First-principles data

formula & symmetry & system & theory & remark & result \\
\hline
IrSi & Pnma & 0.2 atomic percent excess iridium & PBEsol + transition-state theory with r2SCAN vibrations & the same calculation in r2SCAN missed its lab check on diffusion in compounds; the perfect crystal would probably distort at 0 K; the crystal distorts easily, so it may depend on the cell; may not be converged with the cell's size; a lower path may exist & E_a of the net-transport (non-tracer) diffusivity of Si along b at 300 °C 1.48 eV; log₁₀ of the b-axis Si diffusivity for net mass transport (not the tracer diffusivity) in cm²/s at 100 °C -26.2; log₁₀ of the b-axis Si diffusivity for net mass transport (not the tracer diffusivity) in cm²/s at 300 °C -19.3; log₁₀ of the b-axis Si diffusivity for net mass transport (not the tracer diffusivity) in cm²/s at 400 °C -17.4 \\
CaSi & Cmcm & 0.2 at.% excess Si & RPBE + transition-state theory with r2SCAN vibrations & the same calculation in r2SCAN missed its lab check on diffusion in compounds; a lower path may exist & Arrhenius activation energy of the c-axis mass-transport diffusion coefficient of Si (not the tracer coefficient) at 300 °C 0.81 eV; log10 D_Si (cm²/s) at 100 °C, ∥ c, net transport, not tracer -17.5; log10 D_Si (cm²/s) at 300 °C, ∥ c, net transport, not tracer -13.7; log10 D_Si (cm²/s) at 400 °C, ∥ c, net transport, not tracer -12.6 \\
TiSi2 & Fddd & off-stoichiometric, +0.2 at.% Ti, cell setting with c > b > a & r2SCAN + transition-state theory with r2SCAN vibrations & this method missed its lab check on diffusion in compounds; leaves out a mechanism that could be faster; a lower path may exist & Arrhenius activation energy of the a-axis net-transport diffusion coefficient (not the tracer one) of Si at 300 °C 2.09 eV; log₁₀ of the a-axis Si diffusivity for net mass transport (not the tracer diffusivity) in cm²/s at 100 °C -30.0; log₁₀ of the a-axis Si diffusivity for net mass transport (not the tracer diffusivity) in cm²/s at 300 °C -20.2; log₁₀ of the a-axis Si diffusivity for net mass transport (not the tracer diffusivity) in cm²/s at 400 °C -17.5; pre-exponential factor of the net-transport (not tracer) diffusion coefficient of Si along a 0.01 cm²/s; activation volume ΔV* of the net-transport diffusion coefficient of Si along a (not the tracer coefficient) 1.05 atomic volumes \\
HfSi & Pnma & 0.2 at.% excess Hf & RPBE + transition-state theory with r2SCAN vibrations & the same calculation in r2SCAN missed its lab check on diffusion in compounds; a lower path may exist & Arrhenius activation energy of the c-axis mass-transport diffusion coefficient of Si (not the tracer coefficient) at 300 °C 3.16 eV; log10 D_Si (cm²/s) at 100 °C, ∥ c, net transport, not tracer -46.2; log10 D_Si (cm²/s) at 300 °C, ∥ c, net transport, not tracer -31.4; log10 D_Si (cm²/s) at 400 °C, ∥ c, net transport, not tracer -27.2 \\